First-principles data

AgMg2GaSe4 [Pmn21] was studied in derived from HSE06, and from the study of doping limits (r2SCAN, against HSE06's band edges), where its span between the two doping limits equals 1.30 eV.
a CdPdF6(01-12) slab [R-3, no. 148] was studied in r2SCAN+rVV10, where its ionization energy equals 9.2 eV.
NaSrBO3 [P21/c] was studied in r2SCAN, where its density equals 3.86 g/cm³, its energy above competing phases equals -32 meV/atom and its cohesive energy equals 5.69 eV/atom. Measurements on NaSrBO3 (P21/c) find a density of 3.824 g/cm³ (X-ray density, powder X-ray diffraction).
Within r2SCAN, Sc2ZrO5 [C2/c, no. 15] is found to have a magnetic moment of 0.0 μB per atom.
The point defect H_i in Cu4Ga3AlTe8 [P-4, no. 81] was studied in r2SCAN+rVV10, against HSE06's band edges, where its defect's donor level, below the conduction-band bottom equals 1.04 eV, its defect's acceptor level, above the valence-band top equals 0.47 eV, its defect's deepest level, from the nearer band edge equals 0.47 eV and its formation energy of interstitial H⁺ at the valence-band top equals 1.51 eV.
zinc sulfide [P63/mmc, no. 194] was studied in HSE06, where its theoretical least direct gap equals 2.67 eV. Experimentally, ZnS (β, F-43m) has a band gap of 3.6 eV (0 K).
Within RPBE, the (0001) surface of Ni2InRhO6 [R3] (slab: large) is found to have an adsorption energy of O by RPBE of 2.94 eV, an adsorption energy of OOH by RPBE of 3.99 eV and an adsorption energy of O less that of OOH by RPBE of -1.05 eV.
Within r2SCAN, lanthanum orthotellurate [P21, no. 4] is found to have a depth of the self-trapped electron's level of 2.63 eV, an electron self-trapping energy of 1.04 eV and a self-trapping energy of an electron on a metal or metalloid of 1.04 eV.
CaSb2O4 [P42/mbc] was studied in r2SCAN, where its mean surface energy of the equilibrium shape equals 0.42 J/m², its share of the equilibrium shape on its main form of face equals 60 %, its flatness of the equilibrium shape equals 1, its elongation of the equilibrium shape equals 1.41, its sphericity of the equilibrium shape equals 0.89 and its formation energy of a 5 nm particle equals -1.903 eV per atom.
CsSn2CN3H6Br6 [R3, no. 146] was studied in r2SCAN+rVV10, where its formation energy equals -0.7 eV per atom.
Within HSE06, Na2BiNbO6 [R3, no. 146] is found to have a theoretical band gap of 2.5 eV.
Within r2SCAN, Ag2BiO4 [C2/c, no. 15] is found to have a formation energy of -0.6 eV per atom.